1. ordered AgAsS$_{1.5}$TeSe$_{0.5}$ (Cm): r2SCAN (remark: doubtful: it includes the strain energy of another functional's geometry) energy of mixing from Ag2As2S3Te3 and Ag2As2S3Se3 in the Cm structure 5.606 meV/atom